Calculated properties

Ta4N5 (space group I4/m), H migration by the interstitial mechanism, at the highest saddle for diffusion along [001], H next to 1 N
functional: r²SCAN
lower local-mode energy ħω_⊥ of hydrogen transverse to the path (frozen host): 225 meV
vibrational quantum of H for the higher of two modes orthogonal to the reaction coordinate (rigid host): 280 meV